First-principles data

With r²SCAN, we obtain for GaIrYLa in No. 38 a spectral reflectance R(λ) at 450 nm of 52 %, a spectral reflectance R(λ) at 550 nm of 50 %, a spectral reflectance R(λ) at 633 nm of 55 % and a spectral reflectance R(λ) at 650 nm of 56 %.